Calculated properties

According to r2SCAN+rVV10, C11H15ClN2O2 (#11) has a computed band-gap energy of 1.8 eV. At the HSE06 level, Sr3W2O9 (#167) shows a computed band-gap energy of 4.9 eV. According to r2SCAN, Sr2AcRuO6 (#14) has a computed band-gap energy of 1.4 eV. According to HSE06, MgSn5Te6 (#12) has a computed band-gap energy of 0.4 eV. According to GW (G0W0 from r2SCAN), beta-SrCN2 (#166) has a computed band-gap energy of 5.5 eV. According to r2SCAN, MgNiAs (R-3m) has a computed band-gap energy of 0.0 eV. At the HSE06 level, NaZnScCl6 (P-31c) shows a computed band-gap energy of 5.3 eV. According to r2SCAN+rVV10, Sr5P4 (#64) has a computed band-gap energy of 1.0 eV. According to HSE06, Rb2Hg2CrBr4 (I4/mmm) has a computed band-gap energy of 1.9 eV. According to HSE06, CsNpSbO6 (Imma) has a computed band-gap energy of 2.9 eV. At the HSE06 level, Cs3Tb2YSe6 (#12) (remark: 4f levels left out) shows a computed band-gap energy of 2.6 eV. According to HSE06, Mn2CrTi3(PO4)6 (R3) has a computed band-gap energy of 1.6 eV.